Calculated properties

C3 Nb1 Ta2 [I4/mmm], neutral O_i, pure-element reservoirs, 30-atom supercell; SevenNet-0 (machine-learned potential); E_form 0.39 eV
C3 Ge1 Si3 Sn1 [P3m1], neutral Si_Sn, pure-element reservoirs, 32-atom supercell; r²SCAN; E_form -1.98 eV
O6 Si1 Sn1 Zn2 [R3], neutral V_Sn, pure-element reservoirs, 40-atom supercell; PBE; E_form 8.40 eV
Mo1 S6 Se2 W3 [Cm], neutral S_Se (next to 3 W), pure-element reservoirs, 36-atom supercell; PBE+D3(BJ); E_form -0.60 eV
Al1 Co2 [P-3m1], neutral V_Co (next to 8 Co), 36-atom supercell, Al-rich conditions; SevenNet-0 (machine-learned potential); E_form 1.31 eV
N4 Nb1 Ta3 [Cmm2], neutral V_Nb, pure-element reservoirs, 32-atom supercell; PBE; E_form 3.41 eV
Li2 Nb1 O6 Sb1 [R-3], neutral Nb_Sb, pure-element reservoirs, 40-atom supercell; PET-OMat-S (machine-learned potential); E_form -3.94 eV
Hf1 O4 Zr1 [P-4m2], neutral V_O (next to 2 Zr), -1% biaxial (001) strain, 24-atom supercell, elemental reference states; LDA (remark: doubtful: it includes the strain energy of another functional's geometry); E_form 6.56 eV
C1 N1 Nb1 Ta1 [R3m], neutral O_i, pure-element reservoirs, 28-atom supercell; SevenNet-0 (machine-learned potential); E_form 0.16 eV
wurtzite ZnO [P63mc], neutral H interstitial, 36-atom cell, Zn-rich; PET-OMat-S (machine-learned potential); E_form 1.01 eV
Ga3AlSb4 [Cm], neutral Ga-on-Al antisite (site 1 of 2), 32-atom cell, from the pure elements; PBEsol; E_form 0.00 eV
As3 In4 Sb1 [Cm], neutral Sb_As (site 2 of 4), pure-element reservoirs, 32-atom supercell; PBEsol; E_form 0.36 eV